| crystal | space group | system | functional | remark | result |
|---|---|---|---|---|---|
| triclinic ZnSnP2O7 | P-1, #2 | temp. 300 K | r2SCAN meta-GGA | - | a-axis κph within one 100 nm crystallite 1.1 W/mK; b-axis lattice thermal conductivity of a single 100 nm grain 1.6 W/mK; grain-interior phonon thermal conductivity parallel to c at 100 nm grain size 1.0 W/mK |
| triclinic TeSe3O | P1, #1 | - | r²SCAN and r²SCAN+rVV10 | - | highest longitudinal-optic (LO) polar mode frequency 660 cm-1 |
| half-Heusler NbIrGe | - | - | r2SCAN meta-GGA | - | highest longitudinal-optic (LO) polar mode frequency 265 cm-1 |
| monoclinic K2ThSeS2 | C2/m, #12 | - | r²SCAN+rVV10 | - | square root of the per-axis mean-square displacement (MSD) of K at 0 K 0.065 Å; square root of the per-axis mean-square displacement (MSD) of Th at 0 K 0.032 Å; square root of the per-axis mean-square displacement (MSD) of Se at 0 K 0.045 Å; square root of the per-axis mean-square displacement (MSD) of S at 0 K 0.055 Å |
| monoclinic LaYO3 | C2, #5 | - | r2SCAN meta-GGA | signs depend on the cell's orientation | Pockels coefficient r32 -0.49 pm/V; Pockels coefficient r22 -0.36 pm/V; Pockels coefficient r61 0.31 pm/V; Pockels coefficient r12 0.25 pm/V; Pockels coefficient r43 -0.15 pm/V; Pockels coefficient r41 0.12 pm/V |
| rhombohedral RbLaS2 | R-3m, #166 | temp. 300 K | r²SCAN+rVV10 | - | a-axis κph within one 100 nm crystallite 3.1 W/mK; b-axis lattice thermal conductivity of a single 100 nm grain 3.1 W/mK; grain-interior phonon thermal conductivity parallel to c at 100 nm grain size 1.5 W/mK |
| rhombohedral Ba4ZrO6 | R-3c, #167 | p-type carriers | r²SCAN + spin-orbit coupling | - | thermoelectric power at 600 K and a carrier density of 1e+18 cm⁻³ 688 μV/K; thermoelectric power at 600 K and a carrier density of 1e+19 cm⁻³ 490 μV/K; thermoelectric power at 600 K and a carrier density of 1e+20 cm⁻³ 298 μV/K; thermoelectric power at 600 K and a carrier density of 1e+21 cm⁻³ 135 μV/K |
| orthorhombic YWN3 | Ama2, #40 | temp. 600 K | r2SCAN meta-GGA | - | frequency below which phonons contribute 50% of κL in 100 nm grains 82 cm-1; frequency below which phonons contribute 90% of κL in 100 nm grains 361 cm-1 |